Within Boltzmann equation in PET-OMat, on a structure that the potential relaxed and DFT didn't, CrVO4-type vanadium(III) phosphate in Cmcm, No. 63 (temperature: 600) (remark: without scattering by spins) is found to have a κL along b at 600 K (BTE, MLIP) of 7.08 W m-1 K-1 and a phonon thermal conductivity along the c axis at 600 K from the BTE with an ML potential of 6.97 W m-1 K-1.